Calculated properties

compound & space group & system & method & remark & result \\
\hline
NH$_{2}$ adlayer on Al-terminated RuAl(100) & - & 1.07 nm² cell & rev-vdW-DF2 & - & surface work function at 7.4 adsorbates/nm² 3.01 eV; average Bader charge per adsorbate at a coverage of 7.4 nm⁻² -0.85 e; surface work function at 12.1 adsorbates/nm² 3.04 eV; average Bader charge per adsorbate at a coverage of 12.1 nm⁻² -0.84 e; surface work function at 14.9 adsorbates/nm² 2.92 eV; average Bader charge per adsorbate at a coverage of 14.9 nm⁻² -0.80 e \\
SiF$_{3}$I* → SiF$_{3}$* + I* on the Mo/Si-terminated (110) surface of tetragonal MoSi$_{2}$ & - & - & harmonic transition-state theory on rev-vdW-DF2 & this method missed its lab check on barriers; DFT didn't follow the whole path & log10 of the forward rate constant in s⁻¹ at 200 °C 11.2; log10 of the forward rate constant in s⁻¹ at 300 °C 11.4; log10 of the forward rate constant in s⁻¹ at 400 °C 11.6; log10 of the reverse reaction rate per site in s⁻¹ at unit coverages and 300 °C -1.3; log10 of the probability of reaction per surface impingement from the gas at 300 °C 0.0 \\
gas-phase ion-pair dissociation e⁻ + HfCl$_{3}$(NC$_{4}$H$_{8}$) → HfCl$_{2}$(NC$_{4}$H$_{8}$)⁺ + Cl⁻ + e⁻ & - & ligand: pyrrolidino & B2GP-PLYP-D3(BJ)//ωB97X-D3(BJ) & not checked against measurements & thermochemical onset at 0 K 8.48 eV \\
half-monolayer (2×1) phase of O in triply coordinated sites on Mo(110) & - & F atom (bonded to H, and to Mo of the surface; donating an H bond to O) of intact adsorbed HF, coverage 0.89 per nm² & r2SCAN ΔSCF on r2SCAN+rVV10 geometries & its lab check passed, but had no case like this; at best metastable, as a reacted form is lower & E$_{B}$(F 1s) (E$_{F}$ = 0, calibrated to one experimental line) 686.08 eV \\
bare (110) face of tungsten & - & inhibitor layer of trimethoxy(propyl)silane (bound by Si(nPr)(OMe)3 → SiC5H13O2* + CH2O* + ½ H2), 1.48 nm² cell & optB88-vdW//r2SCAN+rVV10 & r2SCAN+rVV10 missed its lab check on layers' densities and losses & reaction energy per added molecule from 0 to 0.7 per nm² -2.53 eV; reaction energy per added molecule from 0.7 to 1.3 per nm² -2.37 eV \\
bare (111) face of copper & - & reaction Hf(OiPr)4 → Hf(OiPr)3* + OiPr* (Hf(OiPr)4 = tetraisopropoxohafnium) at a full inhibitor layer of butanethiol (bound by BuSH → C4H9S* + ½ H2; 6.1 per nm²), 1.48 nm² cell, gas at 10 Pa & transition-state theory on r2SCAN+rVV10 & not checked against measurements; a structure isn't fully relaxed; a surface atom is drawn up, over an unknown barrier; from a constrained structure, not a true saddle; its electronic state is in doubt; with estimated vibrations & log10 of the pre-exponential factor for the reaction from the adsorbed state in s⁻¹ at 250 °C 11.9; log k (base 10, k in s⁻¹) for the surface reaction from the adsorbed state at 250 °C -31.8 \\
Ca-Sn co-doped wurtzite GaN with 25% Ca and 25% Sn on the cation sites & - & stress-free, one quasi-random Ga24Ca12Sn12N48 cell & r2SCAN+rVV10 & the gap is narrow, which makes responses unsure & mean Born effective charge of gallium at right angles to the c axis 2.73 e; mean c-axis Born effective charge of Ga 2.81 e; mean Born effective charge of calcium at right angles to the c axis 2.12 e; mean c-axis Born effective charge of Ca 2.22 e; mean Born effective charge of tin at right angles to the c axis 3.27 e; mean c-axis Born effective charge of Sn 3.40 e \\
α-cristobalite SiO2(101) with 4.9 single silanols per nm² & - & O atom (in Cl3H3HfO4Ta; bonded to H and Ta) of the adsorbed product of the step Ta-O-H* + HfCl4 → Ta-O-HfCl3* + HCl (earlier: TaCl5 binds at O-H and loses Cl as HCl, then H2O replaces the grafted group's Cl with OH, releasing HCl (four times)), coverage 0.61 per nm² & r2SCAN+rVV10 & the product may have lower forms & bonded O–H distance 0.96 angstrom; bonded O–Ta distance 1.86 angstrom; Δz above the uppermost heavy atom of the adsorbate-free surface 2.5 angstrom \\
TaNiP$_{2}$ & Pnma, orthorhombic & r2SCAN structure, axes b < a < c & r2SCAN meta-GGA & - & G/A (ballistic) across (001) 0.235 ×10¹⁵ S/m²; G/A (ballistic) across (100) 0.319 ×10¹⁵ S/m²; G/A (ballistic) across (010) 0.296 ×10¹⁵ S/m²; G/A (ballistic) across (110) 0.305 ×10¹⁵ S/m²; G/A (ballistic) across (101) 0.314 ×10¹⁵ S/m²; G/A (ballistic) across (011) 0.293 ×10¹⁵ S/m² \\
gaseous IrCl(NH2) & - & name: amidochloroiridium & r2SCAN-D4//ωB97X-D3(BJ) & not checked against measurements; a ground state's spin is unsure & vertical ionization energy 8.81 eV; adiabatic IE 8.62 eV; vertical electron affinity 1.69 eV; adiabatic electron affinity 2.03 eV \\
argon–chromium neutral-atom pair in isolation & - & lowest electronic state found, relative to the separate atoms & scalar-relativistic r2SCAN & not checked against measurements & potential energy of interaction with the atoms 0.5 Å apart 878.9 eV; potential energy of interaction with the atoms 0.6 Å apart 518.5 eV; potential energy of interaction with the atoms 0.7 Å apart 308.3 eV; potential energy of interaction with the atoms 0.8 Å apart 181.8 eV; potential energy of interaction with the atoms 0.9 Å apart 114.1 eV; potential energy of interaction with the atoms 1 Å apart 76.39 eV \\
Ge dangling bond back-bonded to three O atoms near the GeO$_{2}$/Ge(111) interface & - & 5.9 Å into the amorphous GeO2 from interface 2, total charge 0, reaction: Ge• + H2 → Ge-H + H & r2SCAN meta-GGA & one path at one site in one model; not checked against measurements & IS energy referenced to the separated reactants, neutral dangling bond and gas-phase H$_{2}$ -0.02 eV; TS energy referenced to the separated reactants, neutral dangling bond and gas-phase H$_{2}$ 1.04 eV; E$_{FS}$ relative to neutral DB + H$_{2}$(g) 0.98 eV; reaction energy from isolated reactants to isolated products 1.05 eV \\